DFT results

## Zn$_{3}$MgO$_{4}$ in Pmm2
DFT (PBE) results
remark: doubtful
hole conductivity effective mass (directional harmonic mean): 0.598 m_e

## Ti$_{2}$BiCsO$_{6}$ in P4/mmm
SCAN results
hole conductivity effective mass (directional harmonic mean): 1.679 m_e